At the N12 level, Al2 Lu3 N1 Sc3 [Fmm2] shows a theoretical band gap of 0.00 eV.
At the DFT-HSE06 level, Ag5 Au1 [P-62m] shows a theoretical band gap of 0.00 eV.
At the HSEsol level, ordered InTe₀.₅Se₀.₅ [P-3m1] shows a theoretical band gap of 0.85 eV.
At the DFT-HSE06 level, a (110) film of Sc2NiGa (about 9 Å thick (on the ordered crystal's own axes), with Cu for the outermost Ni) shows a theoretical band gap of 0.00 eV.
According to HSEsol, La1 O1 Sn1 [P4/nmm] has a theoretical band gap of 0.00 eV.
At the HSE06+D3(BJ) level, a sheet of BiInSb2Te6 [Pm] (1 layer) shows a theoretical band gap of 0.61 eV.
According to HSEsol, the (110) surface of RaF2 [Fm-3m] (4.5 Å film) has a theoretical band gap of 7.10 eV.
According to DFT-HSE06, the (110) surface of Sr1 Tl1 [Pm-3m] (film 8.5 angstroms in thickness) has a theoretical band gap of 0.00 eV.